r²SCAN run on crystalline ZrAlN2/amorphous HfO2 stack, interfacial oxygen 7 nm⁻² (remark: a learned potential made the glass) finished: metal work function after separation from the dielectric = 5.170 eV
r²SCAN run on crystalline Nb3Tc/amorphous Al2O3 stack, interfacial oxygen 7 nm⁻² (remark: a learned potential made the glass) finished: metal work function after separation from the dielectric = 5.205 eV, unrelaxed Wad = 2.525 J m⁻²
r²SCAN run on crystalline Zr3TaN4 on amorphous Al2O3 with 4.5 O/nm² between them (remark: a learned potential made the glass) finished: metal work function after separation from the dielectric = 5.349 eV
r²SCAN run on IrPb/amorphous Al2O3 stack (remark: a learned potential made the glass) finished: metal work function after separation from the dielectric = 3.899 eV, unrelaxed Wad = 0.245 J m⁻²
r²SCAN run on crystalline AuRu/amorphous ZrO2 stack (remark: a learned potential made the glass) finished: metal work function after separation from the dielectric = 5.071 eV, unrelaxed Wad = 1.274 J m⁻²
r²SCAN run on RuV/amorphous Al2O3 stack (remark: a learned potential made the glass) finished: metal work function after separation from the dielectric = 4.058 eV, unrelaxed Wad = 2.257 J m⁻²
r²SCAN run on crystalline IrRu/amorphous HfSiO4 stack (remark: a learned potential made the glass) finished: metal work function after separation from the dielectric = 5.320 eV, unrelaxed Wad = 0.946 J m⁻²
r²SCAN run on largely disordered Mg/amorphous Al2O3 stack, interfacial oxygen 7 nm⁻² (remark: a learned potential made the glass) finished: metal work function after separation from the dielectric = 3.591 eV